DFT results

Crystal	Space group	Case	Functional	Remark	Result
CaZnSbH	R-3m	(11-20) surface, 8.6 Å film	hybrid DFT (HSE06)	-	surface energy σ 0.48 J m-2
Zr3RuRh2 intermetallic	#164	hafnium atom occupying a zirconium lattice site (HfZr) (next to 5 Rh and 3 Ru), 1/18 substitution	DFT (r2SCAN)	-	lattice parameter along the a axis 4.631 Å; length of lattice vector c 5.659 Å; average of the 8 shortest interatomic distances from the doping site 2.811 Å; change in cell volume per atom -0.132 %
Y2HfP3	I4/mmm	(100) surface, 11.6 Å film	hybrid DFT (HSE06)	doubtful: it includes the strain energy of another functional's geometry	surface energy σ 1.51 J m-2
titanium niobium carbide TiNb3C3	#160	-	MACE-MPA-0 (machine-learned potential)	-	formation energy per atom -0.59 eV atom⁻¹
ScBN2	#12	-	rev-vdW-DF2	-	D(E) averaged from about 0.2 eV below to about 0.2 eV above EF 0.106 states/eV per atom
Ge2Si7C	#8	-	DFT (PBEsol)	-	volume 18.7 A^3/atom
Zn5S4Te	#82	-	DFT (PBEsol)	-	formation energy per atom -0.72 eV atom⁻¹
ScZnIn2 intermetallic	#63	(001) surface, 12.4 Å thick film	mBEEF	-	calculated band-gap energy 0.00 eV
Ni3N	P6322	neutral N vacancy, 24-atom cell, N-rich	DFT (r2SCAN)	-	formation energy 0.78 eV
Ni3Cu2 intermetallic	#166	-	EAM (force field)	-	volume 11.3 A^3/atom
Ni7As2Te	#139	-	hybrid DFT (HSE06)	-	D(E) averaged from about 0.4 eV below to about 0.4 eV above EF 0.437 states/eV per atom
Pt2GaSi	P21/m	-	DFT (r2SCAN)	-	minimum nearest-neighbour distance 2.406 Å
lanthanum rhodium aluminum silicide La2Rh3AlSi4	#115	-	TM	-	D(E) averaged from about 0.4 eV below to about 0.4 eV above EF 0.573 states/eV per atom
Ru2BiO6	P-31m	(11-20) surface, 7.8 Å film	hybrid DFT (HSE06)	-	calculated band-gap energy 0.00 eV
Mg2Ir2Al	Immm	(010) surface, 11.1 Å film	DFT (PBEsol)	-	surface energy σ 2.25 J m-2
SrSi2-type barium silicide	-	titanium atom occupying a barium lattice site (TiBa), 1/8 substitution	DFT (PBEsol)	-	lattice parameter along the a axis 6.574 Å; average of the 8 shortest interatomic distances from the doping site 3.055 Å; change in cell volume per atom -3.998 %